Simulation summary

Task: estimate the r²SCAN+rVV10 result for Rb<sub>3</sub>Cu<sub>2</sub>Sn<sub>2</sub>Cl<sub>13</sub> (Pmm2).
Answer: volumetric mass density 3.45 g/cm³, formation energy ΔE<sub>cp</sub> relative to the most competing phases 30 meV/atom and cohesive energy 3.22 eV atom⁻¹

Q: What does r²SCAN+rVV10 give for AuPClF<sub>3</sub> (P2<sub>1</sub>/m)?
A: The lattice energy U<sub>L</sub> is 100.9 kJ/mol and the non-dispersion-corrected lattice energy is 55.1 kJ/mol.

Q: What does r²SCAN+rVV10 give for ordered Cs<sub>0.2</sub>K<sub>0.8</sub>Cl (I4/mmm)?
A: The atomic volume is 33.1 Å³ per atom.

Task: estimate the r²SCAN+rVV10 result for TaSeS (P-3m1).
Answer: E<sub>form</sub> -1.07 eV atom⁻¹